Th2Fe17H3 (space group R-3m), Hf substituting for Th, 1 in 4 by PET-OMat-S (machine-learned potential) → substitutional energy 0.30 eV